DFT results

## nickel(II) metavanadate (NiV2O6) [C2/c]
r2SCAN+U results
density: 3.61 g/cm³
energy above competing phases: 1 meV/atom

## MgHf2N3 [Immm]
DFT (r2SCAN) results
density: 10.44 g/cm³
energy above competing phases: 18 meV/atom
cohesive energy: 6.56 eV/atom
states at Fermi level: 0.18 per eV per atom